Computed values

[r2SCAN meta-GGA] Mn2AlB2 MAB phase (space group Cmmm), -1% uniaxial strain along [100]: maximum first-shell Mn–neighbour separation r_max = 2.167 Å, average transverse strain = 0.346 %